Computed values

crystal, space group, case, method, remark, result, experiment
InAlB4N3P3, "Cm, monoclinic", -, PET-OMat-S (machine-learned potential), -, Hill-averaged shear modulus GH 93.61 GPa; polycrystalline Young's modulus (Hill) 233.6 GPa; Γ-point frequency of the computational cell's topmost phonon branch 950.5 cm-1, -
Sn2SSe, "R-3m, rhombohedral", -, hybrid DFT (HSE06), "doubtful: the step to a band edge, which was taken from another method's bands, may not hold here", calculated VBM–CBM gap 0.29 eV, -
Hf2CuLiSe5, "Cmcm, orthorhombic", "sheet, 1 ML", DFT (PBEsol), -, EA 4.28 eV, -
stannous oxide, -, "In_Sn in a sheet, 25% In doping", DFT (PBEsol), -, work function 4.68 eV, -
Sn4S5Te3, "Cm, monoclinic", "neutral Te_Sn (site 1 of 3), relative to the pure elements, supercell of 24 atoms", PET-OMat-S (machine-learned potential), -, E_form 0.73 eV, -
(10-10)-oriented Al2YN3 surface, "P-3m1, trigonal", thickness t = 13.4 Å, BLYP, doubtful: it includes the strain energy of another functional's geometry, γ_surf 1.39 J m-2, -
SnP, I4mm, "(110) surface, 8.1 Å film", DFT (PBEsol), doubtful, average DOS within approximately ±0.2 eV of the Fermi level 0.564 states/eV per atom, -
4H-Cu, P63/mmc, "(0001) surface, 4.1 Å film", PW91, -, work function 4.78 eV, Cu (Fm-3m): work function 4.47 eV (mean of several measurements)
(100)-oriented Fe2Cr3 surface, "C2/m, monoclinic", thickness t = 17.1 Å, DFT (PBE), doubtful: it includes the strain energy of another functional's geometry, γ_surf 3.43 J m-2, -
Sn2Mn6YGe4, "P-6m2, hexagonal", -, DFT (PBEsol), -, average DOS within approximately ±0.4 eV of the Fermi level 0.572 states/eV per atom; spin polarization near EF 3.47 %; maximum local spin moment 2.112 μ_B, -
SnGeSi4, P3m1, "(11-20) surface, 4.0 Å film, hydrogen-capped", DFT (r2SCAN), -, ionisation energy 5.20 eV, -
ScGe2SbTe5, P3m1, "neutral Te vacancy (next to 3 Sc), 36-atom cell", rev-vdW-DF2, -, average outward relaxation of the first-neighbor shell around the defect 0.117 Å; largest displacement magnitude among host-lattice atoms 0.193 Å, -
MgZn4S5, R3m, "(11-20) surface, 5.8 Å film", DFT-LDA, -, calculated smallest valence-to-conduction band gap at the same k-point 2.891 eV, -
MoSeTe, -, "Br_Te (site 1 of 2) in a sheet, 25% Br doping", DFT (r2SCAN), -, thickness between the outermost atoms 3.933 Å; ⟨d⟩ from the doped site to its 3 NNs 2.589 Å; areal strain based on area per atom -0.219 %, -
CuCdO2, "P3m1, trigonal", -, PBE+U, -, average DOS within approximately ±0.4 eV of the Fermi level 0.412 states/eV per atom; spin polarization near EF -60.90 %; maximum local spin moment 0.658 μ_B, -
Cd4SSeTe2, P3m1, "neutral Se vacancy, 32-atom cell, from the pure elements", PBE+D3(BJ), doubtful: it includes the strain energy of another functional's geometry, E_form 2.89 eV, -
(100)-oriented Pt2LaGeSi surface, "P4/nmm, tetragonal", thickness t = 6.5 Å, PW91, -, average DOS within approximately ±0.2 eV of the Fermi level 0.638 states/eV per atom, -
Ge5SiAsP5, -, sheet, PBE0@PBE, doubtful, ionisation energy 6.36 eV, -
TaGeSi, "P3212, trigonal", -, DFT (PBEsol), -, average DOS within approximately ±0.4 eV of the Fermi level 0.321 states/eV per atom, -
ZnLi, -, "(111) film, ~14 Å thick", DFT (PBEsol), -, work function 4.07 eV, -
(11-20)-oriented Si2CGe surface, "R3m, rhombohedral", thickness t = 5.1 Å, DFT (PBE), -, γ_surf 0.65 J m-2, -
příbramite (copper antimony diselenide), "Pnma, orthorhombic", "(010) face, thickness t = 4.0 Å", DFT (r2SCAN), -, calculated smallest valence-to-conduction band gap at the same k-point 1.058 eV, -
In8As3PSb4, P3m1, -, DFT (PBE), -, V/N 32.6 Å³ per atom, -
AlGaN2, "P3m1, trigonal", "Zn_Al (site 2 of 2), substitution level 1/8", DFT (PBEsol), -, calculated width of the largest electronic gap close to EF 2.608 eV; calculated ε(lowest unoccupied) − ε(highest occupied) 0.000 eV, -